Relaxed structures from a DFT study of Mo on Si's site at the 30° Shockley partial in Si (Fd-3m)

They can include metastable forms and reference structures, such as a clean host or a free molecule. Learned potentials proposed many of the starting structures, and made any amorphous part.

The defect in the dipole's cell (MoSi575, net moment 2 μB), relaxed in r2SCAN:
576
Lattice="20.5541 -18.8822 0.9265 19.5229 18.8822 -0.7957 0 0 15.3992" pbc="T T T"
Si 12 9.031 -0.316
Si 27.563 9.823 -0.266
Si 16.5 5.892 -0.151
Si 25.382 6.668 -0.176
Si 25.36 9.017 -0.185
Si 14.238 9.812 -0.201
Si 14.262 12.179 -0.18
Si 16.548 3.536 -0.085
Si 23.226 3.529 -0.072
Si 23.172 5.881 -0.126
Si 18.726 6.668 -0.123
Si 18.708 9.024 -0.138
Si 20.932 9.805 -0.135
Si 20.94 12.162 -0.106
Si 23.16 12.947 -0.133
Si 16.504 12.953 -0.115
Si 23.194 15.303 -0.067
Si 21.018 2.74 -0.047
Si 16.561 15.312 -0.042
Si 18.803 16.105 -0.018
Si 12.378 -0.41 0.14
Si 18.912 -0.395 0.081
Si 14.549 0.391 0.067
Si 21.118 0.387 0.061
Si 12.42 -2.778 0.265
Si 25.758 -2.747 0.254
Si 28.09 -6.658 0.405
Si 10.286 -6.036 0.434
Si 10.282 -3.727 0.435
Si 30.33 -3.442 0.445
Si 30.326 -5.834 0.505
Si 8.047 -6.728 0.554
Si 5.878 -2.776 0.669
Si 32.6 -2.715 0.83
Si 5.953 -0.396 0.847
Si 3.789 0.404 0.937
Si 39.552 -0.409 1.066
Si 37.362 0.397 1.119
Si 4.067 2.757 1.158
Si 6.334 3.529 1.242
Si 32.821 -0.375 1.283
Si 6.378 5.894 1.319
Si 33.115 3.608 1.433
Si 33.133 5.946 1.479
Si 8.628 6.649 1.519
Si 28.699 6.716 1.608
Si 28.684 9.053 1.629
Si 10.882 9.843 1.579
Si 9.185 -0.625 1.715
Si 10.95 2.695 1.681
Si 30.907 2.874 1.652
Si 13.137 5.881 1.681
Si 26.505 5.894 1.737
Si 15.36 9.032 1.738
Si 24.253 9.797 1.75
Si 13.173 3.518 1.762
Si 26.548 3.541 1.788
Si 19.843 5.881 1.811
Si 15.368 6.67 1.759
Si 22.06 6.663 1.8
Si 22.038 9.015 1.787
Si 17.592 9.81 1.784
Si 24.254 12.146 1.774
Si 17.609 12.169 1.813
Si 19.838 12.952 1.829
Si 28.83 -0.378 1.944
Si 24.478 0.39 1.939
Si 17.677 2.748 1.861
Si 24.35 2.743 1.852
Si 19.896 3.527 1.867
Si 19.888 15.309 1.9
Si 22.114 16.105 1.882
Si 15.594 -0.398 2.04
Si 22.272 -0.4 1.977
Si 11.245 0.368 2.037
Si 17.798 0.397 2
Si 17.965 -16.116 2.095
Si 20.191 -15.321 2.077
Si 20.24 -12.963 2.149
Si 20.176 -3.532 2.111
Si 15.722 -2.752 2.126
Si 22.394 -2.753 2.119
Si 15.821 -12.157 2.203
Si 22.47 -12.179 2.166
Si 15.818 -9.808 2.228
Si 22.487 -9.818 2.187
Si 18.035 -9.026 2.191
Si 24.721 -9.039 2.247
Si 18.014 -6.673 2.18
Si 24.709 -6.677 2.224
Si 13.568 -5.905 2.24
Si 20.231 -5.887 2.169
Si 13.524 -3.552 2.191
Si 26.902 -3.526 2.22
Si 11.382 -9.066 2.345
Si 26.941 -5.89 2.302
Si 9.169 -2.885 2.326
Si 29.127 -2.704 2.301
Si 30.891 0.614 2.263
Si 29.209 -9.85 2.401
Si 11.373 -6.728 2.369
Si 31.453 -6.657 2.464
Si 6.942 -5.958 2.499
Si 6.961 -3.62 2.544
Si 33.702 -5.904 2.662
Si 33.746 -3.539 2.737
Si 7.256 0.364 2.696
Si 36.014 -2.774 2.817
Si 2.717 -0.409 2.857
Si 0.527 0.396 2.91
Si 36.291 -0.419 3.038
Si 34.126 0.382 3.131
Si 7.478 2.705 3.151
Si 34.199 2.763 3.308
Si 32.026 6.715 3.423
Si 9.748 3.434 3.536
Si 29.791 3.716 3.543
Si 9.754 5.826 3.478
Si 29.787 6.024 3.544
Si 11.996 9.032 3.534
Si 11.989 6.651 3.579
Si 27.581 9.808 3.584
Si 14.317 2.737 3.728
Si 27.653 2.768 3.714
Si 16.494 5.885 3.7
Si 23.182 5.881 3.722
Si 18.721 6.665 3.727
Si 25.393 6.672 3.671
Si 18.707 9.023 3.711
Si 25.368 9.022 3.664
Si 14.233 9.816 3.651
Si 20.931 9.806 3.715
Si 14.254 12.185 3.676
Si 20.946 12.164 3.742
Si 23.168 12.949 3.715
Si 16.497 12.955 3.741
Si 27.696 0.4 3.841
Si 21.026 2.742 3.801
Si 16.542 3.528 3.767
Si 23.235 3.528 3.775
Si 16.548 15.314 3.818
Si 23.216 15.307 3.778
Si 18.789 16.106 3.839
Si 18.952 -0.386 3.915
Si 25.524 -0.399 3.913
Si 14.437 0.387 3.948
Si 21.16 0.39 3.898
Si 21.277 -16.119 3.994
Si 16.883 -15.315 4.044
Si 23.522 -15.334 4.015
Si 19.049 -2.736 4.018
Si 12.224 -0.428 4.046
Si 16.917 -12.959 4.109
Si 23.582 -12.979 4.085
Si 19.136 -12.174 4.083
Si 19.142 -9.818 4.111
Si 21.362 -9.029 4.1
Si 21.349 -6.672 4.101
Si 16.899 -5.89 4.103
Si 23.575 -5.897 4.133
Si 16.845 -3.536 4.05
Si 23.524 -3.541 4.066
Si 12.414 -2.774 4.122
Si 25.744 -2.746 4.107
Si 25.82 -12.188 4.162
Si 12.5 -9.836 4.241
Si 25.859 -9.82 4.179
Si 14.702 -9.028 4.157
Si 14.689 -6.679 4.153
Si 28.096 -9.038 4.298
Si 28.095 -6.658 4.253
Si 10.244 -5.916 4.291
Si 10.224 -3.555 4.298
Si 30.345 -3.451 4.288
Si 8.045 -6.728 4.406
Si 30.333 -5.839 4.35
Si 5.918 -2.794 4.511
Si 6.133 -0.432 4.635
Si 32.629 -2.735 4.659
Si 3.925 0.389 4.743
Si 30.936 0.611 4.718
Si 32.986 -0.405 5.028
Si 39.493 -0.408 4.957
Si 37.299 0.394 5.022
Si 4.085 2.752 5.001
Si 6.347 3.519 5.076
Si 6.387 5.888 5.161
Si 33.133 3.612 5.254
Si 33.139 5.949 5.324
Si 30.933 2.864 5.373
Si 8.633 6.648 5.364
Si 10.878 9.844 5.431
Si 10.921 2.681 5.545
Si 13.127 5.87 5.535
Si 28.697 6.72 5.507
Si 28.686 9.056 5.505
Si 13.158 3.503 5.616
Si 26.542 3.545 5.639
Si 26.5 5.897 5.594
Si 15.361 6.662 5.609
Si 22.062 6.662 5.646
Si 15.357 9.025 5.585
Si 22.038 9.015 5.635
Si 17.591 9.805 5.633
Si 24.253 9.795 5.599
Si 24.25 12.143 5.628
Si 28.988 -0.358 5.693
Si 17.683 2.747 5.709
Si 24.345 2.745 5.71
Si 19.9 3.527 5.714
Si 19.845 5.881 5.658
Si 17.612 12.164 5.659
Si 19.842 12.951 5.675
Si 19.896 15.308 5.743
Si 22.123 16.106 5.722
Si 15.63 -0.399 5.846
Si 17.826 0.395 5.824
Si 24.443 0.392 5.834
Si 20.182 -15.321 5.933
Si 22.247 -0.401 5.856
Si 17.954 -16.119 5.954
Si 20.234 -12.965 6
Si 15.826 -12.155 6.048
Si 22.471 -12.199 6.01
Si 22.527 -9.846 5.978
Si 18.021 -9.02 6.027
Si 18.008 -6.668 6.032
Si 20.217 -5.866 6.003
Si 13.532 -3.556 6.04
Si 20.166 -3.516 5.954
Si 15.729 -2.753 5.968
Si 22.39 -2.753 5.972
Si 11.088 0.349 5.987
Si 15.808 -9.806 6.071
Si 24.742 -9.03 6.094
Si 24.716 -6.668 6.071
Si 13.574 -5.908 6.083
Si 26.95 -5.878 6.148
Si 26.919 -3.51 6.065
Si 29.156 -2.69 6.136
Si 11.386 -9.069 6.173
Si 11.377 -6.732 6.17
Si 29.206 -9.851 6.253
Si 31.447 -6.655 6.319
Si 9.143 -2.874 6.304
Si 6.936 -5.961 6.353
Si 6.943 -3.624 6.423
Si 33.693 -5.897 6.521
Si 33.731 -3.529 6.604
Si 7.091 0.394 6.649
Si 35.994 -2.766 6.677
Si 2.778 -0.407 6.655
Si 0.586 0.398 6.721
Si 36.153 -0.402 6.934
Si 9.141 -0.622 6.959
Si 33.943 0.415 7.043
Si 7.449 2.724 7.021
Si 34.153 2.776 7.166
Si 9.747 5.832 7.332
Si 32.03 6.716 7.271
Si 9.732 3.443 7.393
Si 29.853 3.544 7.38
Si 29.832 5.905 7.386
Si 11.985 6.651 7.43
Si 11.996 9.031 7.383
Si 27.566 9.823 7.434
Si 16.5 5.89 7.549
Si 25.383 6.668 7.523
Si 25.362 9.017 7.514
Si 14.235 9.811 7.498
Si 14.26 12.179 7.52
Si 27.853 0.421 7.634
Si 14.33 2.738 7.574
Si 27.662 2.766 7.557
Si 16.549 3.534 7.614
Si 23.227 3.529 7.627
Si 23.173 5.881 7.574
Si 18.726 6.667 7.576
Si 18.708 9.024 7.561
Si 20.932 9.805 7.565
Si 20.94 12.162 7.594
Si 23.16 12.947 7.567
Si 16.503 12.953 7.584
Si 23.194 15.304 7.632
Si 25.64 -0.39 7.731
Si 21.018 2.74 7.653
Si 16.56 15.312 7.658
Si 18.803 16.106 7.682
Si 21.29 -16.115 7.838
Si 12.378 -0.411 7.839
Si 18.913 -0.395 7.781
Si 14.55 0.39 7.767
Si 21.118 0.387 7.761
Si 16.855 -15.33 7.899
Si 23.532 -15.325 7.86
Si 23.586 -12.967 7.937
Si 19.119 -12.198 7.934
Si 21.347 -6.581 7.944
Si 16.838 -3.535 7.904
Si 23.541 -3.524 7.915
Si 19.046 -2.748 7.879
Si 16.896 -12.976 7.962
Si 25.827 -12.194 8.006
Si 19.06 -9.848 7.966
Si 25.852 -9.826 8.034
Si 14.705 -9.032 8.014
Mo 21.37 -9.031 7.974
Si 14.68 -6.682 8.007
Si 16.89 -5.889 7.956
Si 23.598 -5.882 7.983
Si 12.421 -2.778 7.964
Si 25.766 -2.738 7.954
Si 12.492 -9.82 8.094
Si 28.089 -6.659 8.105
Si 10.287 -6.036 8.134
Si 10.283 -3.728 8.134
Si 30.329 -3.443 8.145
Si 28.088 -9.041 8.151
Si 30.324 -5.835 8.205
Si 8.048 -6.728 8.253
Si 5.878 -2.775 8.369
Si 32.6 -2.717 8.53
Si 5.952 -0.394 8.547
Si 3.788 0.407 8.639
Si 39.552 -0.409 8.766
Si 37.361 0.396 8.819
Si 4.066 2.761 8.862
Si 6.333 3.53 8.943
Si 32.82 -0.377 8.983
Si 6.379 5.895 9.02
Si 33.115 3.607 9.133
Si 33.132 5.946 9.179
Si 8.628 6.649 9.22
Si 28.7 6.716 9.308
Si 28.687 9.054 9.33
Si 10.88 9.843 9.28
Si 9.185 -0.625 9.415
Si 10.949 2.695 9.38
Si 30.907 2.874 9.352
Si 13.137 5.881 9.381
Si 26.505 5.894 9.437
Si 15.359 9.032 9.437
Si 24.254 9.797 9.449
Si 13.173 3.518 9.461
Si 26.549 3.541 9.488
Si 19.843 5.88 9.51
Si 15.368 6.67 9.458
Si 22.06 6.663 9.5
Si 22.038 9.015 9.486
Si 17.591 9.81 9.483
Si 24.255 12.146 9.473
Si 17.609 12.169 9.512
Si 19.838 12.952 9.528
Si 28.831 -0.377 9.644
Si 24.479 0.39 9.639
Si 17.678 2.746 9.562
Si 24.35 2.744 9.552
Si 19.897 3.526 9.567
Si 19.888 15.31 9.599
Si 22.113 16.105 9.581
Si 15.595 -0.398 9.741
Si 22.273 -0.4 9.676
Si 11.245 0.368 9.736
Si 17.8 0.394 9.703
Si 17.964 -16.118 9.795
Si 20.19 -15.32 9.778
Si 20.171 -3.521 9.82
Si 15.724 -2.752 9.828
Si 22.395 -2.753 9.819
Si 20.238 -12.963 9.851
Si 15.82 -12.158 9.904
Si 22.474 -12.197 9.87
Si 15.804 -9.809 9.938
Si 18.017 -9.022 9.907
Si 18.01 -6.67 9.878
Si 24.713 -6.676 9.927
Si 13.569 -5.905 9.941
Si 20.223 -5.874 9.883
Si 13.526 -3.552 9.891
Si 26.905 -3.525 9.921
Si 22.543 -9.843 9.969
Si 11.386 -9.066 10.047
Si 24.755 -9.037 9.962
Si 26.944 -5.888 10.004
Si 9.169 -2.885 10.025
Si 29.128 -2.703 10.001
Si 30.891 0.614 9.964
Si 29.206 -9.85 10.105
Si 11.374 -6.728 10.069
Si 31.453 -6.657 10.164
Si 6.943 -5.958 10.198
Si 6.961 -3.62 10.243
Si 33.702 -5.904 10.362
Si 33.746 -3.54 10.438
Si 7.256 0.365 10.395
Si 36.014 -2.774 10.517
Si 2.717 -0.408 10.558
Si 0.527 0.397 10.611
Si 36.291 -0.419 10.738
Si 34.126 0.382 10.83
Si 7.478 2.706 10.851
Si 34.2 2.764 11.008
Si 32.026 6.715 11.124
Si 9.748 3.434 11.236
Si 29.792 3.716 11.244
Si 9.755 5.826 11.178
Si 29.786 6.024 11.244
Si 11.996 9.032 11.234
Si 11.989 6.651 11.279
Si 27.581 9.808 11.283
Si 14.317 2.738 11.428
Si 27.653 2.767 11.414
Si 16.494 5.885 11.399
Si 23.183 5.881 11.422
Si 18.721 6.665 11.427
Si 25.393 6.672 11.37
Si 18.708 9.023 11.41
Si 25.368 9.022 11.363
Si 14.234 9.816 11.35
Si 20.931 9.806 11.414
Si 14.255 12.185 11.375
Si 20.946 12.164 11.441
Si 23.169 12.949 11.414
Si 16.497 12.955 11.44
Si 27.696 0.4 11.541
Si 21.027 2.742 11.501
Si 16.542 3.528 11.466
Si 23.235 3.527 11.475
Si 16.549 15.314 11.517
Si 23.216 15.306 11.477
Si 18.789 16.106 11.538
Si 18.953 -0.387 11.621
Si 25.524 -0.399 11.613
Si 14.437 0.387 11.648
Si 21.16 0.39 11.599
Si 21.277 -16.118 11.695
Si 16.884 -15.315 11.744
Si 23.521 -15.331 11.724
Si 19.051 -2.739 11.733
Si 12.225 -0.428 11.746
Si 16.917 -12.958 11.81
Si 23.581 -12.974 11.8
Si 19.137 -12.172 11.784
Si 19.144 -9.817 11.814
Si 21.365 -9.029 11.836
Si 21.351 -6.673 11.804
Si 16.9 -5.89 11.805
Si 23.577 -5.897 11.834
Si 16.846 -3.537 11.753
Si 23.525 -3.541 11.767
Si 12.414 -2.774 11.821
Si 25.745 -2.746 11.807
Si 25.821 -12.187 11.862
Si 12.5 -9.836 11.947
Si 25.869 -9.819 11.899
Si 14.701 -9.028 11.87
Si 14.69 -6.679 11.856
Si 28.102 -9.038 12.009
Si 28.098 -6.658 11.955
Si 10.244 -5.916 11.991
Si 10.224 -3.555 11.998
Si 30.346 -3.45 11.989
Si 8.045 -6.728 12.105
Si 30.335 -5.838 12.051
Si 5.919 -2.794 12.211
Si 6.134 -0.432 12.334
Si 32.631 -2.733 12.359
Si 3.926 0.387 12.444
Si 30.936 0.611 12.419
Si 32.987 -0.403 12.729
Si 39.493 -0.408 12.656
Si 37.3 0.396 12.722
Si 4.087 2.75 12.704
Si 6.348 3.519 12.777
Si 6.388 5.888 12.861
Si 33.134 3.612 12.954
Si 33.14 5.949 13.024
Si 30.933 2.864 13.074
Si 8.634 6.647 13.065
Si 10.884 9.845 13.134
Si 10.922 2.681 13.244
Si 13.128 5.871 13.234
Si 28.696 6.72 13.207
Si 28.684 9.056 13.205
Si 13.158 3.503 13.316
Si 26.542 3.544 13.339
Si 26.499 5.897 13.294
Si 15.361 6.663 13.308
Si 22.062 6.662 13.345
Si 15.358 9.026 13.285
Si 22.037 9.015 13.334
Si 17.592 9.805 13.332
Si 24.252 9.795 13.298
Si 24.25 12.143 13.327
Si 28.988 -0.359 13.393
Si 17.682 2.749 13.409
Si 24.344 2.744 13.41
Si 19.9 3.528 13.414
Si 19.845 5.882 13.357
Si 17.613 12.164 13.359
Si 19.842 12.95 13.374
Si 19.895 15.308 13.442
Si 22.123 16.104 13.421
Si 15.63 -0.399 13.546
Si 17.825 0.398 13.526
Si 24.443 0.39 13.534
Si 20.184 -15.319 13.634
Si 22.246 -0.402 13.556
Si 17.955 -16.116 13.654
Si 20.236 -12.961 13.702
Si 15.826 -12.154 13.748
Si 22.466 -12.174 13.718
Si 18.037 -9.025 13.742
Si 18.013 -6.672 13.731
Si 20.23 -5.888 13.721
Si 13.532 -3.555 13.74
Si 20.173 -3.534 13.666
Si 15.728 -2.753 13.67
Si 22.39 -2.754 13.672
Si 11.088 0.349 13.686
Si 15.82 -9.806 13.779
Si 22.488 -9.813 13.757
Si 24.724 -9.033 13.799
Si 24.716 -6.669 13.773
Si 13.573 -5.908 13.784
Si 26.951 -5.879 13.849
Si 26.918 -3.511 13.765
Si 29.155 -2.69 13.836
Si 11.382 -9.069 13.875
Si 11.377 -6.732 13.871
Si 29.213 -9.852 13.958
Si 31.449 -6.654 14.019
Si 9.143 -2.875 14.003
Si 6.936 -5.961 14.052
Si 6.943 -3.624 14.122
Si 33.695 -5.896 14.221
Si 33.733 -3.528 14.304
Si 7.091 0.393 14.349
Si 35.995 -2.764 14.377
Si 2.779 -0.41 14.354
Si 0.587 0.397 14.42
Si 36.154 -0.401 14.634
Si 9.141 -0.622 14.659
Si 33.947 0.421 14.743
Si 7.45 2.723 14.721
Si 34.159 2.783 14.865
Si 9.748 5.831 15.032
Si 32.029 6.715 14.971
Si 9.734 3.442 15.092
Si 29.851 3.543 15.079
Si 29.831 5.904 15.086
Si 11.986 6.651 15.13
Si 27.85 0.418 15.333
Si 14.33 2.738 15.274
Si 27.66 2.764 15.257
Si 25.637 -0.397 15.432
Si 21.291 -16.117 15.538
Si 16.862 -15.318 15.599
Si 23.531 -15.325 15.56
Si 23.583 -12.964 15.637
Si 19.131 -12.174 15.635
Si 16.839 -3.537 15.604
Si 23.531 -3.535 15.614
Si 19.046 -2.748 15.578
Si 16.909 -12.959 15.661
Si 25.825 -12.193 15.706
Si 19.144 -9.816 15.663
Si 25.848 -9.823 15.733
Si 14.704 -9.033 15.713
Si 21.367 -9.03 15.669
Si 14.681 -6.683 15.707
Si 21.353 -6.673 15.652
Si 16.892 -5.892 15.656
Si 23.581 -5.893 15.681
Si 12.491 -9.82 15.793
Si 28.087 -9.039 15.85
